Compound & System & Theory & Remark & Result \\
\hline
Mg at the Σ7 (0001) twist grain boundary in hcp Ru & one solute atom per 1.33 nm² & PBEsol & the same calculation in r2SCAN missed its lab check & segregation energy at the most stable site, relative to a substitutional site in bulk Ru (negative = favorable segregation) -0.76 eV \\
Cr at the coincidence-site interface formed by Ru(0001) and low (α) quartz SiO$_2$(0001) with O termination & substituting on the most open Ru site, one solute atom per 0.82 nm², matched at 13:4 surface cells, rotated by 13.9°, SiO2 strained by -0.9% and -0.9% & r2SCAN & not checked against measurements; an idealized interface, with no sites tried inside the SiO2; the solute relaxes over 1 Å off that site & impurity segregation energy with respect to the substitutional position in bulk Ru (negative = attractive) -1.35 eV \\
zinc segregated at the Ru(0001)∥Ta-terminated WC-type TaN(0001) coincidence interface & substituting on the most open Ru site, one solute atom per 1.01 nm², matched at 16:13 surface cells, rotated by 13.9°, TaN strained by 2.2% and 2.2% & r2SCAN & not checked against measurements; an idealized interface, with no sites tried inside the TaN & impurity segregation energy with respect to the substitutional position in bulk Ru (negative = attractive) -0.42 eV \\